{"compound": "Ta₅VRe₄", "space_group": "P4/mmm", "method": "DFT-PBEsol", "bulk modulus [GPa]": 281}
{"compound": "ZrMo6S8", "space_group": "P-1", "method": "DFT-r2SCAN", "bulk modulus [GPa]": 67}